r²SCAN+rVV10 predicts that an O atom (in C6H5CoO; bonded to C) of the adsorbed product of the step CoCp(CO)2 → Co(C5H5)(CO)* + CO* on bare Pt(111) slab (0.94 nm⁻² coverage) (remark: not fully relaxed in its magnetic state; the product may have lower forms) has a d_O-C of 1.17 Å and a vertical position with respect to the top non-H surface atom prior to adsorption of 2.8 Å.

r²SCAN+rVV10 gives an O atom (in a molecule with no bond to the surface; bonded to C and Si; accepting an H bond from O; one of 3 alike) of intact adsorbed SiPh(OMe)3 on hydroxylated α-Al2O3(0001), with 15.3 bridging OH per nm² (coverage 0.73 per nm²) a d_O-C of 1.43 Å, a d_O-Si of 1.64 Å, a H···acceptor distance of the hydrogen bond accepted from O of 2.10 Å and a vertical position with respect to the top non-H surface atom prior to adsorption of 2.8 Å.